Computed values

## strontium sulfite [P2₁/m, no. 11], (010) face, film thickness 7.9 Å
DFT-PBEsol results
ionization energy: 5.7 eV